PBE gives a (110)-oriented TiNbSi4 surface [F222] (4.1 Å thick layer) (remark: doubtful) a density of states within about 0.2 eV of the Fermi level of 0.751 states/eV per atom.